Crystal & Case & Functional & Remark & E$_{removal}$ (neutral O to infinite separation, unrelaxed) [eV] \\
\hline
a-HfO$_{2}$ with an areal OH density of 6.7 nm⁻² & recoil ejection of O from the surface, O atom 3.17 Å below the topmost atom, with 3 O-Hf bonds to the surface, recoil along the outward surface normal, 1.19 nm² cell, 0 K & PBEsol on r2SCAN geometries & not checked against measurements; a learned potential made the glass & 10.10 \\